Calculated properties

With HSE06 ΔSCF, we obtain for a Si atom (bonded to 2 N at 1.71 to 1.72 Å and 2 Si at 2.32 to 2.37 Å; bonded to the added N; 1.3 Å into the Si from the interface) at a regular Si-Si bond with added N (charge -1; 1.0 Å into the Si from the interface) in a stack of N-incorporated SiO<sub>2</sub> on Si(001) (remark: atoms' shifts narrowly missed their lab check; one small model of the interface; the frozen core made Si's shifts 12% too large in test molecules) a Si 2p XPS chemical shift from the mean binding energy inside the defect-free silicon of 0.22 eV.

With PBEsol ΔSCF on HSE06 geometries, we obtain for a Si atom (bonded to 1 F at 1.60 Å and 3 Si at 2.32 to 2.34 Å; bonded to the added F; 1.1 Å into the Si from the interface) at a Si dangling bond (backed by three Si, a model of the Pb1 centre) with added F (charge 0; 0.4 Å into the Si from the interface) in a stack of Si<sub>4</sub>O<sub>5</sub>N<sub>2</sub>/Si(001) stack (remark: atoms' shifts narrowly missed their lab check; one small model of the interface; the frozen core made Si's shifts 12% too large in test molecules) a defect-induced shift in the Si 2p binding energy of the same atom of 0.96 eV, an initial-state term of ΔE<sub>B</sub>(Si 2p) relative to the same atom in the defect-free model of 0.86 eV and a core-hole screening contribution to the Si 2p shift with respect to the same atom in the absence of the defect of 0.10 eV.

Calculations on a Si atom (bonded to 3 O at 1.60 to 1.65 Å and 1 Cl at 2.01 Å; bonded to the added Cl; 4.6 Å into the amorphous SiO2 from the interface at the Si face (0001) of 4H-SiC) at a Si dangling bond (backed by three O) with added Cl (charge 0; 5.0 Å into the amorphous SiO2 from the interface at the Si face (0001) of 4H-SiC) in a stack of 4H-SiC with SiO<sub>2</sub> films on its polar faces with PBEsol ΔSCF on HSE06 geometries (remark: atoms' shifts narrowly missed their lab check; one small model of the interface; the frozen core made Si's shifts 12% too large in test molecules) yield a defect-induced shift in the Si 2p binding energy of the same atom of 0.66 eV, an initial-state term of ΔE<sub>B</sub>(Si 2p) relative to the same atom in the defect-free model of 0.79 eV and a core-hole screening contribution to the Si 2p shift with respect to the same atom in the absence of the defect of -0.13 eV.